DFT results

formula & system & method & remark & result \\
\hline
InN (hexagonal, P63mc) with 6.25% O occupancy on the N site (2.0×10²¹ cm⁻³) & neutral dopants in a periodic supercell, lattice constants fixed at the undoped r2SCAN values, 3m site symmetry & DFT (r2SCAN) & not checked against measurements & average bond length around O 2.221 Å; shortest bond length around O 2.217 Å; largest distance from O to a nearest neighbor 2.234 Å; distance of O from the ideal lattice position 0.02 Å; mean undoped-host bond length at the substitution site 2.163 Å \\
F-43m AlAs containing 6.8×10²⁰ cm⁻³ of O_As defects (3.12% of As sites) & neutral dopants in a periodic supercell, lattice constants fixed at the undoped r2SCAN values, 3m site symmetry & DFT (r2SCAN) & not checked against measurements & average bond length around O 2.254 Å; shortest bond length around O 1.913 Å; largest distance from O to a nearest neighbor 3.277 Å; distance of O from the ideal lattice position 0.71 Å; net magnetisation per impurity atom 1 Bohr magnetons; mean undoped-host bond length at the substitution site 2.459 Å \\